binary-encounter-Bethe (BEB) theory on G0W0 levels//ωB97X-D3(BJ) predicts that gaseous MoCl3(NCMe)2 (name: bis(acetonitrile)trichloromolybdenum) (remark: not checked against measurements) has an electron collisional ionisation rate coefficient in a Maxwellian plasma with kT_e = 2 eV of 1.7e-15 m³/s, an electron collisional ionisation rate coefficient in a Maxwellian plasma with kT_e = 3 eV of 1.1e-14 m³/s, an electron collisional ionisation rate coefficient in a Maxwellian plasma with kT_e = 5 eV of 5.6e-14 m³/s and an electron collisional ionisation rate coefficient in a Maxwellian plasma with kT_e = 10 eV of 2.5e-13 m³/s.